| Crystal | Case | Method | Remark | Result |
|---|---|---|---|---|
| Si(110), with one H on each top Si atom, after adsorbing 9.6 H per nm² | removal of one surface atom as SiH2(g), 1.25 nm² cell | RPBE//r2SCAN+rVV10 | not checked against measurements; a rebuilt layer, which a real surface needn't reach; an upper bound | ΔE_removal at the most favorable site found, with any ligands drawn from the surface 2.29 eV |
| clean monoclinic HfO2(-111) surface | surface Hf atom (bonded to 6 O, and to O of the adsorbate; 1.1 Å below the adsorbate-free surface's top heavy atom) beside the adsorbed product of the step MoO2Cl2 → MoO2Cl* + Cl*, coverage 0.76 per nm² | r2SCAN ΔSCF on r2SCAN+rVV10 geometries | its lab check passed, but had no case like this; the product may have lower forms; less sure for a transition metal in a compound | E_B(Hf 4f7/2) − E_B(substrate Hf 4f7/2) -0.11 eV; initial-state part of BE(Hf 4f7/2) − BE(substrate Hf 4f7/2) -0.18 eV; final-state relaxation term in BE(Hf 4f7/2) − BE(substrate Hf 4f7/2) 0.07 eV |
| tantalum at the coincidence-lattice interface of copper (111) with the nitrogen-terminated (0001) face of WC-type TaN | one solute atom per 0.66 nm², matched at 4:3 surface cells, rotated by 30°, TaN strained by -0.6% and -0.6% | DFT (r2SCAN) | this method missed its lab check; an idealized interface, with no sites tried inside the TaN; the two sides sheared, so it depends on the coverage; the fracture surfaces are metastable | solute-induced change in the work of separation per solute atom in the Rice-Wang model, solute on the Cu side after fracture (negative = embrittling) 3.01 eV; change in ideal work of separation per area, solute remaining on the Cu surface 0.73 J/m^2 |
| α-cristobalite SiO2(101) with 4.9 single silanols per nm² | band of the rock of CH3 bonded to C (the lower in wavenumber of 2 such; 2 modes per cell) at the reacting site after the step O-H* + Hf(MeCp)2Me(OMe) → O-Hf(MeCp)2(OMe)* + CH4, 1.6 nm² cell | r2SCAN+rVV10 | such values missed their lab check in r2SCAN+rVV10; the product may have lower forms | intensity-weighted mean harmonic frequency 991 cm⁻¹; harmonic vibrational frequency upon H-to-D isotopic substitution 781 cm⁻¹ |
| baddeleyite (zirconium(IV) oxide) | interstitial F atom (F_i), charge -1 | DFT (r2SCAN) | - | Bader charge on a single Zr atom at 2.2 Å from the defect centre 2.68 e; Bader charge on a single O atom at 2.3 Å from the defect centre -1.27 e; Bader charge on a single Zr atom at 2.3 Å from the defect centre 2.67 e; Bader charge of one O atom 2.4 Å from the defect center (lower value of the 2 types at that distance) -1.34 e; average Bader charge of 2 O atoms 2.4 Å from the defect center (higher-valued of 2 types at that distance) -1.28 e; Bader charge on a single Zr atom at 2.4 Å from the defect centre 2.67 e |
| TS of the addition reaction MoOF4(g) + SiH4(g) → Mo(SiH3)(OH)F4(g) | singlet path | ωB97X-D3(BJ) | - | breaking H–Si bond length 1.92 Å; H–Si Mayer BO (bond being broken) 0.26; d(Mo–Si) of the forming bond 2.72 Å; Mo–Si Mayer bond order (forming bond) 0.73; d(H–O) of the forming bond 1.22 Å; H–O Mayer bond order (forming bond) 0.44 |
| clean (100) surface of TiN | tricarbonyl(trimethylenemethane)ruthenium adsorbed, 1.16 nm² cell | r2SCAN+rVV10 | - | adsorption-induced change in cell dipole moment, positive with the positive end outward -0.36 e Å; adsorption-induced work function change 0.53 eV; zero-point correction to the adsorption energy, ΔE_ZPE 0.00 eV; entropy change upon adsorption within the harmonic approximation, T = 250 °C, p = 1 bar -218 J/(mol K) |
| pair of neutral H and He atoms in vacuum | lowest electronic state found, positive if the He end is positive | scalar-relativistic r2SCAN | - | dipole moment at a separation of 0.05 Å -0.01 D; dipole moment at a separation of 0.07 Å 0.01 D; dipole moment at a separation of 0.1 Å 0.04 D; dipole moment at a separation of 0.125 Å 0.08 D; dipole moment at a separation of 0.15 Å 0.14 D; dipole moment at a separation of 0.2 Å 0.34 D |
| aqueous cleavage of the Si-C bond of Si(OH)3-CH2NH2 (a cluster model of a low-k film, as made or after a plasma) by HF | 3 further explicit waters, etchant at 1 mol/L, associative path | ωB97M-V/SMD//B3LYP-D4 | this method missed its lab check | gas-phase electronic term ΔE‡_gas of the Gibbs energy of activation at 25 °C 89.4 kJ/mol; continuum solvation component of the Gibbs free energy barrier at 25 °C 23.0 kJ/mol; zero-point component ΔE_ZPE of the Gibbs activation energy at 25 °C -3.5 kJ/mol; thermal enthalpy contribution to the Gibbs free energy of activation at 25 °C -0.8 kJ/mol; −TΔS contribution to ΔG‡ at 25 °C 1.9 kJ/mol |
| interstitial H near the interface of amorphous HfO2 on amorphous InGa3Zn2O8 | 0.9 Å into the amorphous InGa3Zn2O8 from interface 1, bonded to 1 O at charge +1, bonded to 1 O at charge -1 | hybrid DFT (HSE06) | one site in one model; a metastable level; the glass itself may hold the carrier; includes a wider rearrangement of the stack; the H stays a proton, with its electrons on the stack's own atoms; this method missed its lab check; includes rebonding | optical (vertical) transition level ε_opt(-1→0) with respect to the valence band maximum of amorphous InGa3Zn2O8 1.49 eV; lattice relaxation energy following the vertical -1 → 0 transition 1.31 eV; total mass-weighted displacement, 0/-1 7.0 amu^½ Å |
| gas-phase ion-pair formation e⁻ + ZnMe(NMe2) → ZnMe⁺ + NMe2⁻ + e⁻ | - | B2GP-PLYP-D3(BJ)//ωB97X-D3(BJ) | not checked against measurements | thermodynamic threshold energy at 0 K 9.75 eV |
| surface reaction H2* + Cl* → HCl* + H* on the Cu(111) surface | - | r2SCAN+rVV10//rev-vdW-DF2 | the same calculation in rev-vdW-DF2 missed its lab check | transition-state energy relative to the separately adsorbed reactants 1.03 eV |
| aqueous cleavage of the Si-O bond of Si(C2H5)(OH)2-OSiH3 (a cluster model of a low-k film or a silane's monolayer) by H3PO4 | 3 further explicit waters, etchant at 1 mol/L, associative path | ωB97M-V/C-PCM//B3LYP-D4 | this method missed its lab check; the change with temperature is unreliable | per-bond log10 TST rate (rate in s⁻¹) for 1 M etchant at T = 80 °C -1.5; per-bond log10 TST rate (rate in s⁻¹) for 1 M etchant at T = 160 °C -0.7 |
| gas-phase reaction Se(tBu)Cl → SeCl + tBu | - | a collision-limit estimate on CCSD(T)//PBE0-D3(BJ) | not checked against measurements | common logarithm of an upper bound on the high-pressure-limit rate constant in s⁻¹ at 200 °C -9.3; common logarithm of an upper bound on the high-pressure-limit rate constant in s⁻¹ at 300 °C -4.4; common logarithm of an upper bound on the high-pressure-limit rate constant in s⁻¹ at 400 °C -0.9 |
| a-Al2O3 with an OH site density of 7.2 sites/nm² | reaction [C5H7O2]* + Ru(EtCp)2 → EtCp* + [C5H7O2]Ru(EtCp)* (Ru(EtCp)2 = bis(ethylcyclopentadienyl)ruthenium) at a full inhibitor layer of acetylacetone (enol) (bound by Hacac + OH* → C5H7O2* + H2O; 3.6 per nm²), 1.11 nm² cell, gas at 10 Pa | transition-state theory on optB88-vdW//r2SCAN+rVV10 | not checked against measurements; a surface atom is drawn up, over an unknown barrier; from a constrained structure, not a true saddle; one patch of a glass that a learned potential made; the slab has a lower form; with estimated vibrations | log10 of the reactive sticking coefficient at 250 °C -36.7 |
| clean tungsten (110) surface | tetrakis(dimethylamido)hafnium adsorbed on a full inhibitor layer of benzaldehyde (bound by benzaldehyde → C7H5O* + ½ H2; 2.0 per nm²), less one molecule per cell,, 1.48 nm² cell | transition-state theory on rev-vdW-DF2//r2SCAN+rVV10 | not checked against measurements; with estimated vibrations | Arrhenius activation energy for molecular desorption (250 °C) 1.99 eV; log10(k_des/s⁻¹) for molecular desorption at 150 °C -0.1; log10(k_des/s⁻¹) for molecular desorption at 250 °C 4.5; log10(k_des/s⁻¹) for molecular desorption at 350 °C 7.5 |